Computed values

NaTlSe (space group P3m1) / r2SCAN+rVV10 / shear modulus 7 GPa / Young's modulus 19 GPa